Simulation summary

compound, symmetry, system, functional, remark, result
MgLaCuP2, P3m1, -2.4% biaxial strain in the (11-20) plane, OFR2, -, mean atomic volume 20 Å³ per atom
PCl2Br, P1, on the lattice of AsCl2Br, HISS, -, theoretical minimum vertical band gap 3.755 eV
In₃Ga₂Al₂P₇, R3m, -, DFT-PBEsol, -, direction-averaged hole mass mh (harmonic mean) 0.223 m_e; polycrystalline shear modulus in the Voigt-Reuss-Hill approximation 40.00 GPa; Hill Young's modulus EH 102.1 GPa; elastic stiffness coefficient c11 135.6 GPa; elastic stiffness coefficient c12 48.56 GPa
SrSnN, P4/nmm, -, DFT (r2SCAN), -, phonon-induced electrical resistivity parallel to the basal plane at 300 K 11.84 micro-ohm cm; c-axis electron-phonon resistivity at 300 K 222.4 micro-ohm cm; total EPC strength λ 0.419; electron mean free path (EMFP) at 300 K 13.85 nm
In₂SbBi, P4̄m2, -, PET-OMAD-S (machine-learned potential), -, polycrystalline shear modulus in the Voigt-Reuss-Hill approximation 17.43 GPa; Hill Young's modulus EH 45.07 GPa; elastic stiffness coefficient c11 62.34 GPa; elastic stiffness coefficient c12 16.26 GPa; elastic stiffness coefficient c13 29.04 GPa; elastic stiffness coefficient c33 53.19 GPa
CaAl₂SnO₆, R3, -, r²SCAN+D3(BJ), -, lowest zone-center optical phonon frequency (negative if imaginary) 186.1 cm-1; mean electronic dielectric constant ε∞ 3.632; isotropically averaged refractive index n(λ → ∞) 1.906; optical birefringence (extraordinary minus ordinary) -0.067
MgZn5S3Se3, P3m1, -1.2% biaxial strain in the (0001) plane, DFT-PBEsol, -, theoretical minimum vertical band gap 1.598 eV
AgAuSnO₂, C2/c, -, DFT (r2SCAN), -, average distance from Sn to its 4 nearest neighbors 2.226 Å
Cu₂As, Fm3̄m, at the lattice parameters of Rh₂As, DFT (r2SCAN), -, "near-Fermi-level density of states (DOS, window half-width ≈ 0.2 eV) 0.395 states/eV per atom; mean Fermi velocity ⟨vF⟩ 7.952 10⁵ m/s"
BaPdAgSnGe, Imm2, -, DFT (r2SCAN), -, "near-Fermi-level density of states (DOS, window half-width ≈ 0.2 eV) 0.500 states/eV per atom"
WRu5, P-62m, -, DFT-PBEsol, -, "near-Fermi-level density of states (DOS, window half-width ≈ 0.2 eV) 0.770 states/eV per atom; polycrystalline shear modulus in the Voigt-Reuss-Hill approximation 202.1 GPa; Hill Young's modulus EH 506.7 GPa; elastic stiffness coefficient c11 598.4 GPa; elastic stiffness coefficient c12 219.2 GPa; elastic stiffness coefficient c13 192.1 GPa"
ScPd₂Ga, P6₃/mmc, -, HSEsol, -, "near-Fermi-level density of states (DOS, window half-width ≈ 0.2 eV) 0.559 states/eV per atom"
LaPdGe₂Si, I4mm, "biaxial ε∥ = +1%, (100) plane", MACE-MPA-0 (machine-learned potential), -, "energy difference ΔE with respect to the unstrained lattice 1.751 meV atom⁻¹; average in-plane normal stress (+ tensile, − compressive) 1.371 GPa"
ordered AlP₀.₄As₀.₄Sb₀.₂, I4̄m2, -, DFT-PBEsol, -, Debye temperature from elastic wave velocities 394.9 K
SrMgSe₄, I222, -, DFT (r2SCAN), -, formation energy -1.2 eV atom⁻¹
ZnNbPt₂, P4/mmm, at the lattice parameters of MgNbPt₂, DFT (r2SCAN), without LO-TO splitting, highest Γ-point phonon frequency 213 cm-1